Simulation summary

α-quartz silica, interstitial F (F_i), ground-state configuration in each charge state; DD-r²SCAN (remark: not checked against measurements); Ω_rel at q = 0: 28.6 Å3
cubic ruthenium aluminide [Pm-3m, No. 221], Cu substituting for Ru (CuRu); optB86b-vdW on r²SCAN geometries (remark: not checked against measurements); heat of solution of copper (references: bulk Cu and bulk Ru): 0.23 eV